DFT results

KMn₂As₂ (potassium manganese arsenide) [I4/mmm] by DFT-LDA (remark: doubtful) => density of states within about 0.4 eV of the Fermi level 0.566 states/eV per atom
MnTiI₆ (manganese titanium iodide) [R3], 2D form, 1-layer by GGA-PBE => largest spin moment on one atom 4.682 μB
Cu₂TlSe₂ (copper thallium selenide) [I4/mmm], (1 0 0) surface plane, 3.8 Å thick film by BLYP => calculated band gap 0.00 eV
intermetallic PtFeCo₅Ni [Immm] by PET-OMat-S (machine-learned potential) => shear modulus (Hill average) 89.68 GPa, Young's modulus (Hill average) 232.1 GPa, highest zone-centre vibration of the computed cell 272.8 cm⁻¹, energy of mixing from PtFeNi6 and PtFeCo6 in the Fm-3m structure -2.776 meV/atom
Cs4PdPtC4 [P-3m1], Ag substituting for Pd, 1 in 4 by HSE06 hybrid DFT (remark: doubtful) => net spin moment of the cell 1 μB
Sc₂InGa₂N₅ (scandium indium gallium nitride) [R3m], Sn-on-Ga substitution (SnGa) (site 2 of 2), site fraction 1/8 by SevenNet-l3i5+D3(BJ) (machine-learned potential) => substitution energy 0.99 eV
orthorhombic ZnGeN2 [Pna21], (100) surface, 5.4 Å film by HSE06@PBE => ionization energy 6.63 eV
Sb₄AsPS₄(0 1 0) surface [Cm], 5.9 Å thick film by GGA-PBEsol => surface energy 0.60 J/m2
NaLiPd6 [C2/m], under +2% of biaxial strain in the (001) plane ({101} on the underlying tetragonal axes) by WC => density of states within about 0.4 eV of the Fermi level 0.990 states/eV per atom
KBa₃Ru₂O₉ (potassium barium ruthenium oxide) [P6₃/mmc], neutral O monovacancy (VO) (6-fold site), periodic cell with 30 atoms by DFT-LDA (remark: doubtful: the moment doesn't fit the electron count, so bands are partly filled on this k-mesh) => net spin moment of the cell 8.592 μB, largest spin moment on one atom 1.524 μB
In₃P₂As [I-4m2] by MACE-MPA-0 (machine-learned potential) => energy of formation -0.24 eV/atom
C15 CsBi₂ by GGA-PBE => lattice constant a 9.822 Å; vs experiment: a = 9.76 Å (C15 Cu2Mg type)
1T-platinum diselenide, 2D form, N = 3 layers by DFT-LDA => density of states within about 0.2 eV of the Fermi level 0.184 states/eV per atom
CdZn4S5 [Cm], neutral Cd-on-Zn antisite (site 1 of 4), 30-atom cell, from the pure elements by GGA-PBEsol => defect formation energy 0.47 eV
intermetallic AuCuAl₄ [Cmme] by GGA-PBEsol => calculated band gap 0.00 eV
TiFe₂C (titanium iron carbide) [Fm-3m] by PET-OMat-S (machine-learned potential) => volume 9.8 Å³/atom
C54 titanium disilicide(0 0 1) surface, 8.5 Å thick film by PW91 => density of states within about 0.2 eV of the Fermi level 0.749 states/eV per atom
SrCu₂N₂ (strontium copper nitride) [P2/m], (1 1 0) surface plane, 7.5 Å thick film by GGA-PBE => surface energy 0.24 J/m2
Ti₂WMoSi₄ (titanium tungsten molybdenum silicide) [Pmm2], Sb-on-Si substitution (SbSi) (next to 2 Mo, 6 Si, 3 Ti and 1 W), dopant: Sb, 12.5% by GGA-PBEsol => density of states within about 0.4 eV of the Fermi level 0.549 states/eV per atom
HgZnTe2 [R3m], (11-20) surface, 8.9 Å film by r2SCAN+D4 (remark: doubtful: it includes the strain energy of another functional's geometry) => surface energy 0.27 J/m2
WMoSi4 [C2/m], (110) surface, 11.8 Å film by AM05 => density of states within about 0.2 eV of the Fermi level 0.430 states/eV per atom
InGaTe₅ (indium gallium telluride) [I-4], (1 0 0) surface plane, 7.9 Å thick film by HSE06@PBE => ionization energy 5.71 eV
wurtzite CdO [P63mc], neutral Cd vacancy, under -1% of biaxial strain in the (0001) plane, 36-atom cell, Cd-rich by GGA-PBEsol => defect formation energy 4.91 eV
intermetallic CaPtGa(0 1 0) surface [Pnma], 8.8 Å thick film by GGA-PBEsol => surface energy 1.11 J/m2